SnTi (P6_3/mmc) / vdW-DF-cx (remark: without LO-TO splitting) / ω_max(Γ) 271 1/cm
AuIr2LiO6 (R3) / MACE-MPA-0 (machine-learned potential) (remark: without LO-TO splitting) / ω_max(Γ) 534 1/cm
AuAgCu8 (P2/m) / EAM (force field) (remark: without LO-TO splitting) / ω_max(Γ) 250 1/cm
InYCO (R-3m) / DFT-PBEsol (remark: without LO-TO splitting) / ω_max(Γ) 575 1/cm
RaSrSTe (R3m) / DFT-PBEsol (remark: without LO-TO splitting) / ω_max(Γ) 175 1/cm
MnAu5 (Pmmn) / SevenNet-0 (machine-learned potential) (remark: without LO-TO splitting) / ω_max(Γ) 139 1/cm
ordered In0.5Al0.5Ag3 (P4/mmm) / DFT (r2SCAN) (remark: without LO-TO splitting) / ω_max(Γ) 209 1/cm
PdIr3Sc2Si4 (P-4m2) / DFT (r2SCAN) (remark: without LO-TO splitting) / ω_max(Γ) 488 1/cm
PtAuO2 (P2/m) / SevenNet-l3i5 (machine-learned potential) (remark: without LO-TO splitting) / ω_max(Γ) 642 1/cm
K2UO4 (I4/mmm), +2% biaxial strain in the (100) plane / DFT-PBEsol (remark: without LO-TO splitting) / ω_max(Γ) 675 1/cm
BiMoTi2Zr4 (Amm2) / DFT-PBEsol (remark: without LO-TO splitting) / ω_max(Γ) 231 1/cm
InCdNaCl6 (P312) / PET-MAD-S 1.6+D3(BJ) (machine-learned potential) (remark: without LO-TO splitting) / ω_max(Γ) 278 1/cm
SnNiAu2 (P4/mmm) / DFT-PBEsol (remark: without LO-TO splitting) / ω_max(Γ) 160 1/cm
Co5AgCu (I4mm) / SevenNet-0 (machine-learned potential) (remark: without LO-TO splitting) / ω_max(Γ) 255 1/cm
Zn2Pb4S3Se3 (C2/m) / SevenNet-l3i5 (machine-learned potential) (remark: without LO-TO splitting) / ω_max(Γ) 237 1/cm
AgNa2TlO2 (I4/mmm) / DFT-PBEsol (remark: without LO-TO splitting) / ω_max(Γ) 479 1/cm